compound  space group  system  method  remark  result
CaMgAgAu4  I-4m2  -  r2SCAN  -  volumetric mass density 11.71 g/cc; mean NN distance 2.817 Å; lattice parameter a 7.104 Å; unit-cell edge length c 5.395 Å; average distance between Ag and its 10 nearest neighbours 2.857 Å; average distance between Au and its 10 nearest neighbours 2.939 Å
Ba2CI2N2  C2/m  -  HSE06  doubtful  conduction-band effective mass 0.78 m₀
(100)-oriented Pd2Si2Sr surface  I4/mmm  6.4 Å thick layer  HSEsol  -  D(E) averaged from about 0.2 eV below to about 0.2 eV above E_F 0.357 states/eV per atom
ordered Rb0.75K0.25H  Pm-3m  neutral vacancy on the K sublattice, 32-atom supercell, referenced to the pure elements  LDA  doubtful: it includes the strain energy of another functional's geometry  defect formation enthalpy ΔH_f 2.85 eV